Formula & System & Method & Remark & Result \\
\hline
the gas-phase dissociative electron attachment e⁻ + InH3(CO) → InH2(CO) + H⁻ & - & CCSD(T)//ωB97X-D3(BJ) & not checked against measurements & thermochemical threshold energy at 0 K 2.37 eV \\
amorphous InGaZnO$_{4}$ surface with an OH density of 6.9 nm⁻² & reaction O-H* + O-AlMeCl* → (O)2AlCl* + CH4 (later ligand exchange; following O-H* + AlMe2Cl → O-AlMeCl* + CH4; the grafted Al is bonded to one O and one OH of the surface), periodic surface cell, 1.16 nm² & ωB97M-V//r²SCAN+rVV10 & r2SCAN+rVV10 missed its lab check on barriers; one patch of a glass that a learned potential made & activation barrier 1.45 eV; reverse barrier (from the adsorbed products) 1.08 eV \\
substrate-free HfO$_{2}$ film 12 cation layers thick, cut parallel to the (112) plane of the tetragonal P42/nmc crystal & orientation given in the axes of a 3.6 × 3.6 × 5.2 Å cell, both faces clean, constrained to its original symmetry & one-shot HSE06 on r²SCAN+rVV10 orbitals and geometries & not checked against measurements; keeps its phase only while its symmetry is held; the k-mesh can miss a band edge & ionisation energy (mean of both faces) 6.36 eV; electron affinity (mean of both faces) 1.23 eV; theoretical band gap (counting any surface states) 5.13 eV \\
hexagonal boron nitride & C-on-B substitution (C$_\text{B}$), at the measured lattice, charge 0, spin 1/2, about C3v symmetry, nucleus: B with 3 N at 1.44 to 1.45 Å, 3.54 Å from the atom with the most spin, mean of 3 alike & HSE06 hybrid DFT & - & quadrupole coupling eQVzz/h of ¹¹B 3.71 MHz; field-gradient asymmetry η 0.01; net spin on the atom (in its Voronoi cell) 0.001 electrons \\